* Ti3S4 (P-3m1): r2SCAN+rVV10 shear modulus 41 GPa, Young's modulus 100 GPa
* β-Nb2C (P-31m): r2SCAN meta-GGA shear modulus 126 GPa, Young's modulus 323 GPa
* weberite-type La3TaO7 (Cmcm): r2SCAN+rVV10 shear modulus 76 GPa, Young's modulus 195 GPa
* Bi₂BeTaVO₉ (Cm): r2SCAN+rVV10 shear modulus 53 GPa, Young's modulus 143 GPa
* Ac₄Co₃MoO₁₂ (P2₁/c): r2SCAN+U shear modulus 57 GPa, Young's modulus 149 GPa
* BeGaAlO4 (R-3): r2SCAN meta-GGA shear modulus 65 GPa, Young's modulus 172 GPa
* K₂Y₃BO₄N₂ (R-3m): r2SCAN meta-GGA shear modulus 46 GPa, Young's modulus 118 GPa
* Ni2Sn4Te (R-3m): r2SCAN meta-GGA shear modulus 18 GPa, Young's modulus 46 GPa
* Th2SnO5 (P4/nmm): r2SCAN meta-GGA shear modulus 55 GPa, Young's modulus 134 GPa
* AgBe₂AlTe₄ (I-42m): r2SCAN+rVV10 shear modulus 27 GPa, Young's modulus 69 GPa
* Zn₂InGa₂As₃Te₂ (C2): r2SCAN+rVV10 shear modulus 33 GPa, Young's modulus 83 GPa
* Lu₃CuSiSe₇ (P6₃): r2SCAN meta-GGA shear modulus 28 GPa, Young's modulus 72 GPa
* Hf₁₆Ni₃₁CdAl₁₆ (I-43m): DFT (PBEsol) shear modulus 43 GPa, Young's modulus 119 GPa
* Ti₇W₂C₆Sb₂ (C2/m): DFT (PBEsol) shear modulus 107 GPa, Young's modulus 267 GPa
* Cs₂AgBiSe₃ (P2₁3): r2SCAN+rVV10 shear modulus 6 GPa, Young's modulus 16 GPa
* HgBeF₄ (Ama2): r2SCAN meta-GGA shear modulus 22 GPa, Young's modulus 58 GPa
* RuTaO₅ (P2/m): r2SCAN meta-GGA shear modulus 102 GPa, Young's modulus 260 GPa
* KSc₁₁Se₁₆ (R-3m): r2SCAN meta-GGA shear modulus 17 GPa, Young's modulus 42 GPa
* Cd₉In₁₄GeS₃₂ (R3m): r2SCAN meta-GGA shear modulus 24 GPa, Young's modulus 64 GPa
* Ba₂CdIn (Fm-3m): r2SCAN meta-GGA shear modulus 14 GPa, Young's modulus 35 GPa
* InAl3P4 (I-42m): r2SCAN meta-GGA shear modulus 47 GPa, Young's modulus 118 GPa
* Sc2Ti2O5Se2 (I4/mmm): r2SCAN meta-GGA shear modulus 39 GPa, Young's modulus 91 GPa
* NiHg3Pb (R-3m): r2SCAN meta-GGA shear modulus 20 GPa, Young's modulus 54 GPa
* CaCu₂SiSe₄ (I-42m): r2SCAN+rVV10 shear modulus 11 GPa, Young's modulus 31 GPa